When the band of the Si-N stretch of NH2 bonded to Si (3 modes per cell) at the reacting site before the step N-H* + Hf(OMe)4 → N-Hf(OMe)3* + MeOH on β-Si3N4(0001) with 6.0 NH2 and 6.0 NH per nm² (1.5 nm² cell) is calculated with PBEsol (remark: not checked against measurements; rough, from few k-points), the integrated IR absorption intensity per cell, summed over both in-plane polarisations is 240 km/mol. When a C atom (in C4H13N2OTi; bonded to 3 H and N; C-N 1.47 Å; one of 2 alike) of the adsorbed product of the step O-Ti(NMe2)3* + H2O → O-Ti(NMe2)2(OH)* + HNMe2 (earlier: Ti(NMe2)4 binds at O-H and loses NMe2 as HNMe2) on amorphous Ta2O5 with 4.7 OH per nm² (coverage 0.79 per nm²) is calculated with HSE06 ΔSCF on r2SCAN+rVV10 geometries (remark: not checked against measurements; one small patch, and a learned potential made the glass; the surface is metastable, as it has a lower form; the product may have lower forms), the C 1s core-level shift vs. C bonded to 3 H and N in gas-phase Ti(NMe2)4, averaged over 8 such atoms is -1.22 eV. When the H-Li pair (H_i–Li_Ga) in hexagonal GaN (charge +1, spin 1, about Cs symmetry, nucleus: Ga with 4 N at 1.93 to 1.95 Å, 1.95 Å from the atom with the most spin, mean of 2 alike, the higher in isotropic coupling's size of 2 such) is calculated with HSE06 (remark: the isotropic part lacks core polarization), the principal value of A(⁶⁹Ga) closest to zero is -54.6 MHz, the ⁶⁹Ga principal hyperfine coupling constant (second largest in magnitude) is -57.6 MHz and the ⁶⁹Ga A-tensor eigenvalue of largest magnitude is -58.1 MHz. When a surface Cu atom (bonded to 9 Cu, and to Si of the adsorbate; level with the adsorbate-free surface's top heavy atom; Cu-Cu 2.49 to 2.59 Å, Cu-adsorbate Si 2.27 Å; one of 2 alike) beside intact adsorbed SiF2 on clean Cu(111) surface (adsorption density 1.14 nm⁻²) is calculated with r2SCAN ΔSCF on r2SCAN+rVV10 geometries (remark: its lab check passed, but had no case like this), the EB(Cu 2p3/2) (EF = 0, calibrated to one experimental line) is 933.19 eV, the Cu 2p3/2 chemical shift referenced to the substrate's own Cu 2p3/2 line is 0.38 eV, the initial-state contribution to the Cu 2p3/2 core-level shift relative to the substrate peak is 0.52 eV and the Cu 2p3/2 XPS shift due to final-state effects, measured from the substrate's own peak is -0.14 eV. We ran RPBE on an intact Si–O bond close to the SiO2/polar-face GaN interface (1.3 Å into the amorphous SiO2 from interface 1, the Ga face, (0001), of GaN against SiO2, total charge 0, reaction: among the atoms of Si-O + HCl, a step that breaks O-H and forms O-H) (remark: one path at one site in one model; not checked against measurements) and found that its total-energy change from initial to final state is -0.17 eV. When the reaction O-H* + Si3H8 → O-SiH2(SiH3)* + SiH4 (first ligand exchange) on hydroxylated α-Al2O3 (0001) with a bridging OH density of 15.3 nm⁻² (lateral cell size 1.37 nm²) is calculated with RPBE//r2SCAN+rVV10 (remark: not checked against measurements), the pre-reaction adsorption energy (negative = energetically favorable) is 0.38 eV, the reaction energy with reactants and products at infinite separation is 1.21 eV, the E(separated products) − E(separated reactants) at the best site found is -0.27 eV, the pre-desorption reaction energy E_rxn (vs. separated reactants) is 1.36 eV and the energy required to desorb the gaseous product is -0.15 eV. We ran r2SCAN on interstitial Fe (Fe_i) diffusion in V2N (P-31m, No. 162) (remark: not checked against measurements) and found that its activation energy for migration within the (001) plane is 1.64 eV, its barrier to long-range 3D migration is 2.05 eV and its transition-state solution energy of Fe, highest saddle, vs. elemental bulk Fe is 5.57 eV. When a C atom (in C4H10N; bonded to 3 H and C; one of 2 alike) of the adsorbed product of the step SiH2(NEt2)2 → SiH2(NEt2)* + NEt2* on bare monoclinic HfO2(-111) (coverage 0.76 per nm²) is calculated with r2SCAN on r2SCAN+rVV10 geometries (remark: the product may have lower forms), the C Bader charge (ground state) is 0.03 e, the C Bader charge (core-hole state, incl. hole charge) is -1.08 e, the core-hole-induced increase in the adsorbate's Bader electron count (overestimates CT) is 0.17 and the full span of initial-state C 1s XPS shifts within the set of like atoms (highest − lowest) is 0.07 eV. We ran optB88-vdW//rev-vdW-DF2 on the reaction NiCp2(g) + 10 H2O2(g) → Ni(s) + 10 CO2(g) + 15 H2(g) (remark: this method missed its lab check, putting depositions too far uphill) and found that its ZPE-uncorrected reaction energy (electronic energies only) is -28.10 eV, its Gibbs free energy change at 200 °C for gaseous reactants and products each at 1 bar is -38.51 eV, its Gibbs free energy change at 300 °C for gaseous reactants and products each at 1 bar is -40.11 eV and its Gibbs free energy change at 400 °C for gaseous reactants and products each at 1 bar is -41.72 eV. We ran r2SCAN on vacancy-assisted La migration in Nb4N3 (I4/mmm, No. 139) (on the Nb sublattice, in a pair with one Nb vacancy) and found that its Bader charge on La at the saddle point is 1.43 e, its μ(La) at the transition state is 0 μB, its relaxation volume at the saddle point is 10.6 Å³, its d_min(La-N) at the TS is 2.36 Å and its d_min(La-Nb) at the TS is 3.03 Å. When an excess bromine atom in a-Ti35Si22N43 (in one cell, at the most stable site, with nearby atoms Ti 2.57, Ti 2.61, Ti 2.70, Ti 2.73, N 2.76, Ti 2.87, N 2.92 Å away) is calculated with r2SCAN (remark: a most stable site has a host atom moved to another place, and a lower one may have been missed; a learned potential made the glass), the net Bader charge of the bromine atom is -0.74 e, the approximate V̄_Br per atom is 16.5 Å³, the change in supercell magnetic moment upon Br insertion is 1.12 μB and the maximum host-atom displacement d_max (found for titanium) is 2.17 Å. We ran one-shot HSE06 on r2SCAN+rVV10 orbitals and geometries on a free-standing (001) film of 6 cation layers cut from antipolar orthorhombic (Pbca) ZrO2 (indexed on a 10.1 × 5.3 × 5.1 Å cell, bare, doped with 1 Ge for Zr per 53 Å² cell, dopants in the second cation layer) (remark: not checked against measurements) and found that its solution energy (rutile GeO2 consumed, monoclinic ZrO2 formed) is 0.220 eV per Ge. When the band of the Si-O stretch of OH bonded to Si (mixed with the motion of the slab's own bonds; the lower in wavenumber of 2 such; one mode per cell) at the reacting site before the step O-HfCl3* + H2O → O-HfCl2(OH)* + HCl (earlier: HfCl4 binds at O-H and loses Cl as HCl) on SiO2(101) (α-cristobalite, 4.9 single silanols/nm²) (A_cell = 1.6 nm²) is calculated with rev-vdW-DF2 (remark: not checked against measurements), the IR intensity per cell with the field normal to the surface is 21 km/mol. When gaseous TeMePh (name: methyl(phenyl)tellurium) is calculated with ωB97M-V//ωB97X-D3(BJ) (remark: not checked against measurements), the vertical ionization energy is 7.48 eV and the adiabatic ionization energy is 7.44 eV. When the gas-phase dissociative ionization e⁻ + Mn(CF3)(CO)5 → Mn(CF3)(CO)4⁺ + CO + 2 e⁻ is calculated with ωB97M-V//ωB97X-D3(BJ) (remark: not checked against measurements; far from the other functionals; the double hybrid and the other functionals disagree; a ground state's spin is unsure), the thermochemical threshold Eth(0 K) is 9.63 eV. We ran PBEsol on HSE06 geometries on the O-Ta pair (O_i–Ta_Hf) in ordered Hf0.5Zr0.5O2 (Pc, No. 7) (polar orthorhombic phase, Hf and Zr in alternate (001) planes, charge -2, spin 1/2, about C1 symmetry, nucleus: Hf with 8 O at 2.10 to 2.59 Å, 3.32 Å from the atom with the most spin) and found that its Voronoi atomic spin population ρ is 0.046 electrons.